First-principles data

Task: estimate the r²SCAN+SOC result for yttrium boride (YB) (space group Cmcm).
Answer: cell volume per atom 18.5 Å3/atom

Q: What does WC give for SrGeF$_6$ (space group Fm$\bar{3}$m)?
A: The cell volume per atom is 18.7 Å3/atom.

Task: estimate the BEEF-vdW result for HfVW2 (space group Cmmm).
Answer: cell volume per atom 16.6 Å3/atom

Q: What does OFR2 give for the Hf-Ti-Sn compound Hf$_3$TiSn$_2$ (space group Fmm2)?
A: The cell volume per atom is 21.0 Å3/atom.

Q: What does r²SCAN give for CuGa2AsS2 (space group I-4m2) (+1% uniaxial strain along [100])?
A: The cell volume per atom is 20.1 Å3/atom.

Task: estimate the PET-OMAD-S+D3(BJ) (machine-learned potential) result for strontium calcium bismuth oxide (SrCaBi$_4$O$_8$) (space group Cm) (+1.2% biaxial strain in the (100) plane).
Answer: cell volume per atom 16.3 Å3/atom

Q: What does HSE12s give for rubidium thallium bromide (Rb$_4$TlBr$_5$) (space group I4)?
A: The cell volume per atom is 41.2 Å3/atom.

Q: What does r²SCAN give for the Ti-Pt-Pd compound TiPt$_6$Pd (space group P4/mmm) (+1% biaxial strain in the (001) plane)?
A: The cell volume per atom is 15.2 Å3/atom.